Relaxed structures from a DFT study of these cases:
- bis(ethylcyclopentadienyl)ruthenium adsorbed on a full inhibitor layer of butanethiol (bound by BuSH → C4H9S* + ½ H2; 6.5 per nm²) on bare NiAl(110)
- the reaction Ru(EtCp)2 → C14H17Ru* + H* (by C-H scission; Ru(EtCp)2 = bis(ethylcyclopentadienyl)ruthenium) at a full inhibitor layer of butanethiol (bound by BuSH → C4H9S* + ½ H2; 6.5 per nm²) on bare NiAl(110)
- the reaction [C4H9S]* + Ru(EtCp)2 → EtCp* + [C4H9S]Ru(EtCp) (Ru(EtCp)2 = bis(ethylcyclopentadienyl)ruthenium) at a full inhibitor layer of butanethiol (bound by BuSH → C4H9S* + ½ H2; 6.5 per nm²) on bare NiAl(110)
- bis(ethylcyclopentadienyl)ruthenium adsorbed on a full inhibitor layer of butanethiol (bound by BuSH → C4H9S* + ½ H2; 6.5 per nm²), less one molecule per cell, on bare NiAl(110)
- the reaction Ru(EtCp)2 → C14H17Ru* + H* (by C-H scission; Ru(EtCp)2 = bis(ethylcyclopentadienyl)ruthenium) at a full inhibitor layer of butanethiol (bound by BuSH → C4H9S* + ½ H2; 6.5 per nm²), less one molecule per cell, on bare NiAl(110)
- the reaction [C4H9S]* + Ru(EtCp)2 → EtCp* + [C4H9S]Ru(EtCp) (Ru(EtCp)2 = bis(ethylcyclopentadienyl)ruthenium) at a full inhibitor layer of butanethiol (bound by BuSH → C4H9S* + ½ H2; 6.5 per nm²), less one molecule per cell, on bare NiAl(110)

They can include metastable forms and reference structures, such as a clean host or a free molecule. Learned potentials proposed many of the starting structures, and made any amorphous part.

A slab (Al32C38H72Ni32RuS6), relaxed in r2SCAN+rVV10 with the first 32 atoms held:
181
Lattice="11.4299 0 0 -5.7149 8.0822 0 0 0 35" pbc="T T F"
Al 1.429 0 6
Al 4.286 0 6
Al 7.144 0 6
Al 10.001 0 6
Ni 0 2.021 6
Ni 2.857 2.021 6
Ni 5.715 2.021 6
Ni 8.572 2.021 6
Al -1.429 4.041 6
Al 1.429 4.041 6
Al 4.286 4.041 6
Al 7.144 4.041 6
Ni -2.857 6.062 6
Ni 0 6.062 6
Ni 2.857 6.062 6
Ni 5.715 6.062 6
Ni 0 0 8.021
Ni 2.857 0 8.021
Ni 5.715 0 8.021
Ni 8.572 0 8.021
Al -1.429 2.021 8.021
Al 1.429 2.021 8.021
Al 4.286 2.021 8.021
Al 7.144 2.021 8.021
Ni -2.857 4.041 8.021
Ni 0 4.041 8.021
Ni 2.858 4.041 8.021
Ni 5.715 4.041 8.021
Al -4.286 6.062 8.021
Al -1.429 6.062 8.021
Al 1.429 6.062 8.021
Al 4.286 6.062 8.021
Al 1.443 0.039 10.041
Al 7.145 0.03 9.964
Al 9.969 0.066 10.016
Al 1.455 4.036 10.033
Al -1.421 4.078 10.039
Al 4.293 4.073 9.974
Al 7.115 4.105 10.016
Al -1.413 8.075 10.022
Ni 2.923 2.022 10.112
Ni 5.715 2.038 10.095
Ni 0.005 2.058 10.089
Ni 8.519 2.079 10.06
Ni -2.859 6.096 10.098
Ni 0.052 6.062 10.105
Ni 2.855 6.077 10.077
Ni 5.672 6.123 10.065
Ni 0.075 7.988 11.914
Ni 8.446 0.021 11.95
Ni 11.38 0.066 11.96
Al 9.935 2.096 12.026
Ni 0.062 4.041 12.003
Ni 2.965 3.964 11.957
Ni 5.627 4.057 11.959
Ni 8.517 4.104 11.968
Ni -2.777 8.06 12.02
Al 1.462 2.028 12.09
Al 4.375 1.956 12.147
Al 7.162 2.181 12.104
Al -1.421 6.045 12.113
Al 1.526 6.001 12.129
Al 7.071 6.138 12.051
Al 4.284 6.242 12.074
S 4.319 4.517 13.714
S 7.102 0.563 13.764
S 0.018 1.258 13.844
S -2.914 5.243 13.895
S 3.349 0.965 14.034
S 0.448 5.109 13.998
H -4.5 7.528 14.848
H -1.805 3.353 14.854
H 1.995 3.464 14.867
H 9.157 0.798 14.965
H 5.606 2.979 15.025
H 2.867 7.2 14.98
H -0.728 7.532 15.019
C 8.289 0.159 15.136
C 0.343 0.021 15.166
C -2.614 3.989 15.222
H 5.197 7.431 15.193
H 7.908 3.382 15.292
C 4.854 3.721 15.303
C 1.186 4.053 15.301
C -1.654 7.991 15.372
H -2.39 7.196 15.499
H 0.388 3.362 15.574
H 3.97 3.189 15.655
H 6.265 5.194 16
H 2.527 5.425 16.262
H 1.443 1.389 16.372
C 5.37 4.676 16.36
H -1.35 5.264 16.376
C 7.68 0.384 16.502
C 0.558 0.756 16.468
C -2.249 4.66 16.533
C 1.627 4.856 16.511
H 5.105 1.344 16.583
H -0.281 1.442 16.623
H 7.355 1.426 16.589
H 4.623 5.45 16.568
H 1.072 7.847 16.609
C 4.244 0.68 16.668
H 3.377 1.326 16.835
H -3.042 5.359 16.823
H 0.858 5.594 16.768
H -1.251 2.941 17.323
H 6.399 3.104 17.394
H 9.564 0.676 17.471
H 2.625 3.2 17.455
H 3.282 7.106 17.508
C 8.673 0.064 17.613
C 5.673 3.887 17.637
H -4.122 7.326 17.579
C -2.004 3.661 17.657
C 1.877 3.955 17.718
H 5.569 7.227 17.698
C -5.027 7.932 17.679
H 8.516 3.081 17.838
H -0.442 7.217 17.789
H 0.96 3.4 17.935
C -1.308 7.878 17.903
H 4.768 3.358 17.951
H -2.171 7.212 17.995
H 7.089 5.272 18.518
C 6.202 4.707 18.802
H -0.624 4.884 18.798
H 3.26 5.241 18.793
C 8.133 0.287 19.017
C 0.721 0.646 18.974
H 1.539 1.37 18.957
C -1.539 4.308 18.954
C 2.326 4.702 18.965
H -0.208 1.212 19.103
H 5.454 1.234 19.148
C 4.549 0.623 19.174
H 7.868 1.337 19.176
H 5.46 5.422 19.168
H 1.524 7.772 19.203
H 3.702 1.304 19.284
H 1.578 5.437 19.276
H -2.292 4.988 19.356
H 6.477 4.061 19.64
H -1.335 3.557 19.721
H 8.876 0.016 19.772
H 2.489 4.021 19.804
H 0.857 0.017 19.855
H -1.132 8.08 20.07
H -3.718 6.378 20.582
H 2.321 1.87 20.971
H 5.15 6.827 21.377
H 5.078 4.306 21.535
C -3.592 6.256 21.647
H -0.332 1.385 21.702
H 0.087 3.859 21.767
H -1.371 6.046 21.87
C 2.424 1.75 22.038
H 3.572 5.024 22.111
H 4.641 1.583 22.323
H -1.55 3.482 22.32
C 4.643 4.941 22.309
C -2.347 6.085 22.328
C 5.309 6.319 22.333
C -0.107 1.887 22.648
C -0.491 3.36 22.551
C 6.777 6.243 22.611
C 3.651 1.593 22.753
C 1.338 1.705 22.972
Ru -3.301 7.903 23.036
H 4.829 6.939 23.096
H 4.766 4.43 23.265
H -0.714 1.395 23.414
H -0.29 3.879 23.49
C -2.629 5.954 23.724
C -4.045 6.053 23.896
C 3.333 1.46 24.14
C 1.911 1.534 24.274
H -1.902 5.806 24.507
H 6.855 5.994 24.836
H 4.041 1.325 24.943
H 1.355 1.464 25.198

A slab (Al32C24H54Ni32S6), relaxed in r2SCAN+rVV10 with the first 32 atoms held:
148
Lattice="11.4299 0 0 -5.7149 8.0822 0 0 0 27.5" pbc="T T F"
Al 1.429 0 6
Al 4.286 0 6
Al 7.144 0 6
Al 10.001 0 6
Ni 0 2.021 6
Ni 2.857 2.021 6
Ni 5.715 2.021 6
Ni 8.572 2.021 6
Al -1.429 4.041 6
Al 1.429 4.041 6
Al 4.286 4.041 6
Al 7.144 4.041 6
Ni -2.857 6.062 6
Ni 0 6.062 6
Ni 2.857 6.062 6
Ni 5.715 6.062 6
Ni 0 0 8.021
Ni 2.857 0 8.021
Ni 5.715 0 8.021
Ni 8.572 0 8.021
Al -1.429 2.021 8.021
Al 1.429 2.021 8.021
Al 4.286 2.021 8.021
Al 7.144 2.021 8.021
Ni -2.857 4.041 8.021
Ni 0 4.041 8.021
Ni 2.858 4.041 8.021
Ni 5.715 4.041 8.021
Al -4.286 6.062 8.021
Al -1.429 6.062 8.021
Al 1.429 6.062 8.021
Al 4.286 6.062 8.021
Al 1.443 0.037 10.042
Al 7.145 0.027 9.964
Al 9.971 0.063 10.015
Al 1.455 4.034 10.033
Al -1.422 4.074 10.039
Al 4.293 4.071 9.974
Al 7.116 4.101 10.015
Al -1.415 8.071 10.02
Ni 2.924 2.02 10.113
Ni 5.714 2.034 10.094
Ni 0.006 2.055 10.089
Ni 8.519 2.076 10.06
Ni -2.859 6.092 10.099
Ni 0.05 6.057 10.106
Ni 2.854 6.075 10.076
Ni 5.675 6.12 10.064
Ni 8.449 0.013 11.95
Ni 0.069 7.984 11.911
Ni 11.38 0.062 11.961
Al 9.936 2.092 12.025
Ni 0.061 4.038 12.002
Ni 2.967 3.964 11.96
Ni 5.631 4.05 11.958
Ni 8.514 4.096 11.971
Ni -2.774 8.053 12.021
Al 1.464 2.025 12.089
Al 4.375 1.955 12.148
Al 7.16 2.17 12.104
Al -1.425 6.036 12.118
Al 1.525 5.998 12.13
Al 7.072 6.135 12.05
Al 4.286 6.235 12.072
S 4.332 4.512 13.717
S 7.123 0.545 13.763
S 0.025 1.259 13.845
S -2.93 5.226 13.901
S 3.357 0.957 14.033
S 0.442 5.104 13.996
H -4.489 7.528 14.832
H -1.819 3.339 14.863
H 1.987 3.456 14.864
H 9.175 0.805 14.967
H 5.616 2.976 15.034
H 2.906 7.2 14.974
H -0.711 7.529 15.008
C 8.315 0.155 15.135
C 0.357 0.019 15.161
C -2.634 3.97 15.228
H 5.211 7.429 15.187
H 7.892 3.356 15.292
C 4.857 3.712 15.308
C 1.171 4.039 15.296
C -1.638 7.981 15.365
H -2.369 7.183 15.492
H 3.973 3.174 15.649
H 0.373 3.342 15.556
H 6.252 5.191 16.024
H 2.497 5.407 16.281
H 1.466 1.373 16.375
C 5.355 4.669 16.373
H -1.385 5.253 16.387
C 7.704 0.362 16.503
C 0.586 0.735 16.472
C -2.28 4.641 16.542
C 1.599 4.83 16.518
H 5.122 1.336 16.573
H 7.373 1.401 16.602
H 4.601 5.438 16.567
H 1.101 7.818 16.601
C 4.265 0.668 16.662
H -0.254 1.411 16.658
H 3.395 1.31 16.838
H -3.08 5.332 16.831
H 0.823 5.56 16.778
H -1.266 2.933 17.346
H 6.389 3.116 17.433
H 2.603 3.169 17.444
H 9.588 0.652 17.479
H 3.314 7.078 17.488
H -4.081 7.255 17.493
C 8.699 0.032 17.609
C -4.973 7.87 17.648
C -2.027 3.65 17.671
C 1.849 3.916 17.714
C 5.64 3.884 17.656
H 5.615 7.175 17.662
H -0.411 7.196 17.755
H 8.498 3.063 17.857
H 4.737 3.337 17.941
H 0.935 3.351 17.923
C -1.271 7.861 17.891
H -2.135 7.201 17.998
H 7.031 5.252 18.615
C 6.113 4.71 18.843
H -0.661 4.899 18.795
H 3.212 5.21 18.797
C 8.154 0.231 19.015
C 0.823 0.514 18.982
H 1.641 1.237 18.988
C -1.569 4.316 18.962
C 2.289 4.653 18.968
H 5.501 1.243 19.094
H 5.365 5.446 19.145
C 4.624 0.598 19.163
H -0.101 1.067 19.176
H 7.881 1.276 19.188
H 1.548 7.707 19.186
H 3.759 1.242 19.338
H 1.531 5.369 19.293
H -2.328 4.999 19.35
H -1.355 3.579 19.739
H 6.31 4.067 19.705
H 2.468 3.96 19.795
H -4.734 7.904 19.813
H 3.181 8.034 19.768
H -0.969 8.04 20.04

A slab (Al32C34H63Ni32RuS5), relaxed in r2SCAN+rVV10 with the first 32 atoms held:
167
Lattice="11.4299 0 0 -5.7149 8.0822 0 0 0 32.5" pbc="T T F"
Al 1.429 0 6
Al 4.286 0 6
Al 7.144 0 6
Al 10.001 0 6
Ni 0 2.021 6
Ni 2.857 2.021 6
Ni 5.715 2.021 6
Ni 8.572 2.021 6
Al -1.429 4.041 6
Al 1.429 4.041 6
Al 4.286 4.041 6
Al 7.144 4.041 6
Ni -2.857 6.062 6
Ni 0 6.062 6
Ni 2.857 6.062 6
Ni 5.715 6.062 6
Ni 0 0 8.021
Ni 2.857 0 8.021
Ni 5.715 0 8.021
Ni 8.572 0 8.021
Al -1.429 2.021 8.021
Al 1.429 2.021 8.021
Al 4.286 2.021 8.021
Al 7.144 2.021 8.021
Ni -2.857 4.041 8.021
Ni 0 4.041 8.021
Ni 2.858 4.041 8.021
Ni 5.715 4.041 8.021
Al -4.286 6.062 8.021
Al -1.429 6.062 8.021
Al 1.429 6.062 8.021
Al 4.286 6.062 8.021
Al 1.435 0.017 10.011
Al 7.165 0.03 10.013
Al 9.986 0.04 9.999
Ni -0.011 2.054 10.001
Al 1.431 4.047 10.033
Al 4.282 4.049 9.975
Al 7.137 4.07 10.028
Ni 5.689 6.056 10.021
Al -1.432 8.073 10.024
Ni 2.889 2.024 10.08
Ni 5.711 2.017 10.103
Ni 8.569 2.069 10.081
Al -1.414 4.075 10.069
Ni -2.867 6.078 10.095
Ni 0.046 6.074 10.113
Ni 2.866 6.067 10.1
Ni -0.014 0.056 11.888
Ni 2.914 3.974 11.931
Ni 5.631 4.041 11.945
Ni 0.008 7.999 11.936
Ni 8.609 0.014 11.988
Al 1.379 2.008 12.023
Ni -2.9 4.105 12.007
Ni -2.881 8.051 12
Al 4.304 1.965 12.124
Al -1.394 2.067 12.07
Al 7.168 2.169 12.099
Ni 0.083 4.035 12.083
Al 1.524 6.044 12.148
Al -1.431 6.05 12.113
Al 7.058 6.118 12.076
Al 4.341 6.214 12.095
S 7.175 0.441 13.624
S 4.313 4.441 13.7
S -2.874 5.317 13.942
S 3.203 1 13.969
S 0.491 5.085 14.043
H 2.102 3.446 14.813
H -1.67 3.46 14.833
H 3.916 7.465 14.83
H 5.783 2.996 14.938
H 9.692 1.117 14.955
H -1.163 7.328 14.982
C -2.506 4.041 15.228
C 4.232 0.24 15.298
H 8.048 3.387 15.285
C 4.973 3.655 15.258
C 1.259 3.959 15.275
C 9.276 0.224 15.437
C 7.768 0.281 15.385
H 5.114 0.872 15.403
H 0.494 3.208 15.494
H 4.153 3.044 15.641
H 1.578 7.453 15.761
H 7.366 1.141 15.93
H 6.276 5.244 15.865
H 6.064 7.495 16.213
C 5.436 4.674 16.276
H 2.494 5.389 16.278
H -1.332 5.38 16.394
H 0.261 1.144 16.456
C 1.658 4.724 16.524
H 4.636 5.394 16.469
C 3.44 0.217 16.592
C -2.169 4.693 16.555
H -3.023 7.502 16.551
H 2.874 1.149 16.694
H 0.832 5.376 16.839
C 9.827 0.113 16.851
C -0.083 0.185 16.854
H -3.011 5.307 16.885
H -0.981 3.06 17.295
H 3.773 7.254 17.303
H 2.858 3.155 17.375
H 6.672 3.309 17.404
H 9.413 0.905 17.478
C -1.805 3.691 17.647
C 5.841 4 17.588
C 2.047 3.819 17.688
H -0.826 7.186 17.736
C 4.34 0.05 17.81
H 5.099 0.842 17.793
H 8.783 3.013 17.829
H 0.333 0.07 17.859
H 1.205 3.165 17.944
H 5.01 3.379 17.945
H 7.037 5.649 18.345
C 6.227 4.996 18.675
H 3.308 5.282 18.658
H 1.35 7.752 18.673
H -0.572 5.051 18.808
C 2.481 4.615 18.909
H 5.384 5.64 18.935
C -1.412 4.367 18.955
C 3.57 0.103 19.122
H 3.04 1.056 19.219
H -2.896 7.391 19.168
H 1.67 5.241 19.292
C 7.508 0.289 19.439
H -2.244 4.948 19.36
H 6.555 4.485 19.583
H -1.122 3.633 19.711
H 2.817 3.966 19.722
H 5.93 1.831 19.845
H 3.803 7.426 19.755
C 8.806 0.115 20.015
H -1.481 8.075 19.982
C 6.913 1.434 20.053
C 9.029 1.151 20.977
H -0.383 1.799 21.041
C 7.845 1.96 21.001
H -0.733 6.229 21.454
H 7.683 2.823 21.63
Ru 1.602 8.002 21.578
C 10.302 1.38 21.732
H 1.682 5.087 21.73
H 4.384 6.12 21.828
H 10.706 0.414 22.049
C 0.048 6.56 22.123
C 1.332 5.952 22.272
H -1.554 3.316 22.623
H 3.887 4.605 22.577
C 4.31 5.59 22.78
C -1.274 2.307 22.932
C -0.017 7.674 23.014
H 4.858 0.259 23.14
H 5.316 5.441 23.176
C 2.075 6.686 23.254
H -0.336 2.384 23.482
H 9.385 1.938 23.614
C 1.23 7.751 23.708
C 3.447 6.371 23.765
H 3.943 7.307 24.038
H 7.212 0.404 24.453
H 3.354 5.798 24.697

A slab (Al32C34H63Ni32RuS5), relaxed in r2SCAN+rVV10 with the first 32 atoms held:
167
Lattice="11.4299 0 0 -5.7149 8.0822 0 0 0 32.5" pbc="T T F"
Al 1.429 0 6
Al 4.286 0 6
Al 7.144 0 6
Al 10.001 0 6
Ni 0 2.021 6
Ni 2.857 2.021 6
Ni 5.715 2.021 6
Ni 8.572 2.021 6
Al -1.429 4.041 6
Al 1.429 4.041 6
Al 4.286 4.041 6
Al 7.144 4.041 6
Ni -2.857 6.062 6
Ni 0 6.062 6
Ni 2.857 6.062 6
Ni 5.715 6.062 6
Ni 0 0 8.021
Ni 2.857 0 8.021
Ni 5.715 0 8.021
Ni 8.572 0 8.021
Al -1.429 2.021 8.021
Al 1.429 2.021 8.021
Al 4.286 2.021 8.021
Al 7.144 2.021 8.021
Ni -2.857 4.041 8.021
Ni 0 4.041 8.021
Ni 2.858 4.041 8.021
Ni 5.715 4.041 8.021
Al -4.286 6.062 8.021
Al -1.429 6.062 8.021
Al 1.429 6.062 8.021
Al 4.286 6.062 8.021
Al 1.434 0.026 10.01
Al 4.285 0 10.026
Al 7.166 0.036 10.011
Al 9.984 0.048 10.001
Ni -0.013 2.061 10
Al 1.432 4.054 10.034
Al 4.282 4.055 9.975
Al 7.136 4.079 10.026
Ni 5.684 6.065 10.02
Ni 2.889 2.033 10.081
Ni 5.714 2.026 10.104
Ni 8.567 2.076 10.081
Al -1.414 4.083 10.067
Ni -2.868 6.09 10.089
Ni 0.05 6.082 10.112
Ni 2.866 6.077 10.101
Ni -0.015 0.067 11.888
Ni 2.919 3.986 11.934
Ni 5.631 4.048 11.947
Ni 0.017 8.01 11.937
Ni 8.604 0.027 11.994
Al 1.379 2.022 12.024
Ni -2.901 4.116 12
Ni -2.883 8.064 11.997
Al 4.306 1.973 12.124
Al -1.394 2.077 12.071
Al 7.17 2.179 12.1
Ni 0.078 4.048 12.077
Al -1.432 6.063 12.108
Al 7.056 6.128 12.069
Al 4.338 6.226 12.096
Al 1.523 6.051 12.151
S 7.171 0.455 13.631
S 4.316 4.452 13.699
S -2.89 5.339 13.929
S 3.2 1.011 13.969
S 0.476 5.098 14.039
H -1.698 3.472 14.813
H 2.084 3.455 14.798
H 3.918 7.501 14.867
H 9.661 1.152 15.033
H 5.751 2.994 14.966
H -1.184 7.334 15.001
C -2.536 4.053 15.206
C 4.211 0.248 15.312
H 8.017 3.399 15.254
C 4.947 3.667 15.269
C 1.237 3.96 15.262
C 7.741 0.274 15.397
H 5.094 0.877 15.427
C 9.249 0.24 15.483
H 0.474 3.203 15.468
H 4.114 3.071 15.648
H 1.56 7.432 15.749
H 7.314 1.118 15.948
H 6.258 5.252 15.873
C 5.411 4.691 16.283
H 2.474 5.37 16.289
H 6.023 7.512 16.327
H -1.358 5.372 16.393
C -2.206 4.695 16.538
C 1.628 4.712 16.52
H 4.615 5.419 16.463
C 3.399 0.233 16.595
H 0.195 1.159 16.578
H -3.054 7.509 16.555
H 2.819 1.16 16.668
H 0.807 5.37 16.831
C 9.761 0.106 16.911
H -3.045 5.318 16.862
C 11.28 0.194 16.959
H -1.057 3.037 17.282
H 3.706 7.235 17.334
H 2.787 3.109 17.369
H 6.626 3.323 17.425
H 9.322 0.881 17.544
C -1.873 3.682 17.626
C 5.802 4.024 17.602
C 1.991 3.793 17.681
C 4.271 0.104 17.839
H 5.034 0.893 17.815
H 8.7 3.019 17.793
H -0.899 7.235 17.818
H 1.132 3.161 17.931
H 0.237 0.077 17.975
H 4.963 3.416 17.961
H 7.019 5.663 18.348
C 6.198 5.025 18.681
H 3.324 5.172 18.671
H 1.335 7.908 18.66
H -0.601 4.976 18.821
C -1.487 4.346 18.941
C 2.441 4.574 18.905
H 5.364 5.686 18.93
C 3.467 0.215 19.128
H 2.921 1.163 19.162
H 1.668 5.265 19.25
H -2.988 7.494 19.201
H -2.297 4.982 19.307
C 7.494 0.3 19.523
H 6.515 4.521 19.597
H -1.272 3.604 19.712
H 2.701 3.915 19.739
H 3.656 7.199 19.843
H 4.115 0.163 20.007
H 6.038 1.932 20.022
C 6.964 1.418 20.24
C 3.008 8.007 20.15
H 0.124 1.45 20.585
H -1.043 6.235 21.102
C 8.963 0.8 21.258
C 7.867 1.725 21.307
H 1.24 4.871 21.482
C -0.145 1.71 21.612
H -0.467 2.754 21.622
Ru 1.393 7.787 21.585
H 3.953 5.598 21.871
C -0.305 6.44 21.863
H 7.745 2.514 22.036
C 10.175 0.793 22.135
C 0.909 5.715 22.066
H 0.752 1.63 22.23
H 4.838 7.852 22.211
H 3.281 4.093 22.497
C 3.769 5.027 22.784
C -0.361 7.484 22.837
H 4.564 0.132 22.943
H 9.894 1.1 23.147
H 4.731 4.772 23.233
C 1.616 6.302 23.167
C 0.82 7.397 23.639
C 2.907 5.826 23.756
H 3.464 6.692 24.126
H 1.08 8.051 24.46
H 2.689 5.208 24.636

A slab (Al32C34H63Ni32RuS5), relaxed in r2SCAN+rVV10 with the first 32 atoms held:
167
Lattice="11.4299 0 0 -5.7149 8.0822 0 0 0 32.5" pbc="T T F"
Al 1.429 0 6
Al 4.286 0 6
Al 7.144 0 6
Al 10.001 0 6
Ni 0 2.021 6
Ni 2.857 2.021 6
Ni 5.715 2.021 6
Ni 8.572 2.021 6
Al -1.429 4.041 6
Al 1.429 4.041 6
Al 4.286 4.041 6
Al 7.144 4.041 6
Ni -2.857 6.062 6
Ni 0 6.062 6
Ni 2.857 6.062 6
Ni 5.715 6.062 6
Ni 0 0 8.021
Ni 2.857 0 8.021
Ni 5.715 0 8.021
Ni 8.572 0 8.021
Al -1.429 2.021 8.021
Al 1.429 2.021 8.021
Al 4.286 2.021 8.021
Al 7.144 2.021 8.021
Ni -2.857 4.041 8.021
Ni 0 4.041 8.021
Ni 2.858 4.041 8.021
Ni 5.715 4.041 8.021
Al -4.286 6.062 8.021
Al -1.429 6.062 8.021
Al 1.429 6.062 8.021
Al 4.286 6.062 8.021
Al 4.278 4.036 9.943
Al 1.428 0.001 9.991
Al 7.166 0.019 9.984
Ni 5.769 2.028 10.047
Al 1.392 3.998 10.023
Al 7.184 4.057 10.036
Ni 5.701 6.037 10.029
Al -1.401 8.074 9.991
Al 4.243 8.079 10.016
Ni 2.853 2.013 10.062
Al -1.426 4.046 10.063
Ni 0.032 6.044 10.098
Ni 2.822 6.032 10.084
Ni -2.851 6.072 10.113
Ni -0.087 1.989 10.154
Ni 8.632 2.038 10.216
Ni 2.905 0.002 11.902
Ni 2.91 3.946 11.87
Ni 5.627 4.052 11.883
Ni 0.056 8.035 11.926
Ni 5.704 8.054 11.893
Al 4.37 1.964 11.994
Ni -0.004 3.89 12.035
Al 4.294 6.205 12.049
Ni 2.781 8.036 11.997
Al 1.374 1.956 12.08
Al 7.15 2.176 12.108
Ni -2.823 4.036 12.072
Al 1.447 5.979 12.106
Al -1.416 6.091 12.1
Al 7.083 6.1 12.075
Al 10.059 1.838 12.765
H 5.92 7.25 13.194
S 4.281 4.518 13.616
S 7.084 0.413 13.654
S 2.896 1.299 13.764
S 0.399 4.971 13.929
S -2.918 5.377 13.905
H 6.262 3.779 14.728
C 10.135 1.649 14.855
C 5.215 3.783 15.021
H 4.862 2.751 15.052
H 1.984 3.546 15.077
H 9.101 1.839 15.167
H -0.724 2.534 15.156
H 0.624 6.941 15.241
H 4.607 7.582 15.246
H -3.62 7.684 15.229
C 2.848 0.383 15.338
C 1.511 4.498 15.314
H 2.287 5.263 15.335
C 1.265 7.814 15.364
H -1.891 7.98 15.425
H -1.701 4.162 15.512
C -2.722 4.535 15.543
H 0.325 0.411 15.594
H 8.041 3.672 15.562
H 2.274 7.489 15.622
C 10.67 0.447 15.676
H 5.574 1.223 16.002
H 1.621 1.861 16.29
C 4.972 4.513 16.318
H 5.422 5.511 16.265
C 6.412 0.661 16.416
C 2.568 1.345 16.473
H 3.339 2.123 16.471
H 3.899 4.656 16.458
C 0.73 4.482 16.619
H -0.026 5.273 16.597
H -2.288 6.334 16.604
H 7.168 1.387 16.73
H 0.188 3.537 16.701
C -2.924 5.458 16.73
H -3.954 5.83 16.767
C 10.187 0.481 17.128
H 6.591 3.529 17.314
H -0.657 7.334 17.291
H 5.057 2.745 17.507
C 5.532 3.726 17.491
H 3.867 6.462 17.48
H -1.206 2.633 17.648
C 0.232 7.893 17.6
H 2.157 5.617 17.722
C 2.524 0.682 17.841
H 2.381 3.898 17.843
C 1.62 4.675 17.836
H 0.991 7.137 17.778
C 3.814 7.489 17.795
H 1.613 0.083 17.939
C 9.887 1.643 17.891
H -2.353 8.078 17.932
H -1.516 4.472 17.994
C -2.561 4.771 18.043
H 8.296 3.849 18.141
H 3.322 2.481 18.746
H 4.811 1.206 18.822
C 5.348 4.413 18.829
H 5.738 5.431 18.801
C 2.962 8.003 18.821
C 5.666 0.548 18.9
C 8.895 1.336 18.874
C 2.57 1.719 18.951
H 1.604 2.206 19.044
H 4.291 4.494 19.101
H 6.511 1.16 19.2
C 0.874 4.684 19.163
H 0.203 5.545 19.234
H 0.267 3.784 19.295
C -2.762 5.626 19.282
H -3.774 6.027 19.319
H -2.072 6.473 19.3
H 2.274 7.435 19.426
H 8.404 2.045 19.526
Ru 10.582 0.292 19.603
H 5.858 3.866 19.628
H -0.256 7.924 19.711
H 2.824 1.285 19.916
H 1.572 4.736 20.003
H -2.591 5.043 20.191
H -3.765 7.736 20.527
C -4.766 7.947 20.856
H 5.755 5.904 20.968
H 0.928 2.091 21.143
C 5.654 6.97 21.096
C 0.414 1.144 21.192
H 3.048 6.079 21.458
C 4.488 7.633 21.592
C 10.509 0.948 21.653
H 2.38 7.641 21.903
H 9.829 1.724 21.978
C 3.232 6.973 22.062
C 3.316 6.589 23.541
H 4.146 5.901 23.714
H 2.397 6.106 23.875
H 3.483 7.471 24.161
